Computed values

We ran r2SCAN+rVV10 with HSE06 band edges on antisite Te on the Cd sublattice in Cd7ZnTe8 (F-43m, cubic) (4a position (0, 0, 0), optimal growth conditions for forming this defect) (remark: further charges may be stable) and found that its formation energy with the Fermi level at midgap is 1.51 eV. We ran DFT-r2SCAN on a (0001)-oriented Sr3Al2NbO9 surface (P-3m1, trigonal) (top layer half a plane of Al, then SrO3) and found that its mean surface energy γ is 1.79 J/m² and its azimuthally averaged mean surface stress (tensile > 0) is -2.5 N/m. When a (100)-oriented Tl2PbGeS4 surface (P21/c, monoclinic) (top layer Tl, then S) is calculated with r2SCAN+rVV10, the E_surf is 0.28 J/m². When Gd on Al's site in Al2O3 (Pna21) (site 4a at 0.17 0.03 0) is calculated with r2SCAN with HSE06 band edges, the non-4f unpaired-electron count for net charge +1 is 1 and the non-4f unpaired-electron count for net charge 0 is 0.00. When N on Se's site in AlSiSe3 (P-31m) (in the growth that favours it most) is calculated with r2SCAN+rVV10 with HSE06 band edges, the E_form at the VBM (q = +1) is 2.52 eV, the E_form at the VBM (q = 0) is 3.08 eV and the E_form at the VBM (q = -1) is 3.87 eV. When an O vacancy in tilasite (CaMg(AsO4)F) (on the 8f position with (x, y, z) = (0.18, 0.44, 0.92)) is calculated with r2SCAN with HSE06 band edges (remark: further charges may be stable), the zero-phonon transition energy for electron capture by the q = +2 defect is 3.18 eV, the lattice relaxation energy for electron capture by the +2 charge state is 2.69 eV, the avg. phonon energy (e⁻ capture at q = +2) is 21 meV, the Huang–Rhys factor S (lower bound, electron capture, q = +2) is 126.7 and the classical energy barrier to non-radiative electron capture by the defect in charge state +2 is 0.02 eV. We ran r2SCAN+rVV10 with HSE06 band edges on a Eu-on-Cu substitution in chalcopyrite CuAlTe2 (remark: further charges may be stable) and found that its E(0/+) - E_VBM is 1.80 eV and its E_CBM - E(0/+) is 0.46 eV. When a (10-10)-oriented BaCuP surface (P63/mmc, hexagonal) (top layer half a plane of Ba, then CuP) is calculated with DFT-r2SCAN, the half the trace of the surface stress tensor (tensile positive) is -0.6 N/m. We ran DFT-HSE06 on Nb on Ti's site in HfTiO4 (P-1) (remark: further charges may be stable) and found that its E(0/+) - E_VBM is 3.89 eV and its E_CBM - E(0/+) is 1.07 eV. We ran r2SCAN with HSE06 band edges on a N-on-O substitution in AlTaO4 (C2/m, monoclinic) (4i site, fractional coordinates 0.36, 0, 0.3, growth regime where this defect forms most readily) (remark: further charges may be stable) and found that its formation energy with the Fermi level at midgap is 1.99 eV. When S vacancy in SrAgSF (P4/nmm) is calculated with r2SCAN with HSE06 band edges (remark: further charges may be stable; The perfect crystal gains by a distortion that a defect or a carrier set off in another calculation, so it is probably unstable at 0 K, and these numbers are for the undistorted form), the unpaired-electron count n_unp at a net charge of +2 is 0.00, the unpaired-electron count n_unp at a net charge of +1 is 1 and the unpaired-electron count n_unp at a net charge of 0 is 0.00. When a K-on-Ba substitution in Ba2BiInSe5 (Cmc21, orthorhombic) (Wyckoff position 4a (0, 0.13, 0.37)) is calculated with r2SCAN+rVV10 with HSE06 band edges (remark: further charges may be stable), the E(−/+) - E_VBM is 0.06 eV and the E_CBM - E(−/+) is 1.72 eV.